DFT results

the Σ37 (743)[-111] symmetric tilt grain boundary in fcc Al; r2SCAN (remark: not checked against measurements); ideal fracture energy referenced to plain, relaxed crystal surfaces 1.53 J/m^2; perfect-crystal cleavage energy for the planes of the boundary 2.17 J/m^2